- SrMg₂Sb₂ [P3̄m1], under biaxial strain of +2% in the (0001) plane: GGA-PBEsol (remark: without LO-TO splitting) highest-frequency Γ mode without LO–TO splitting 235 1/cm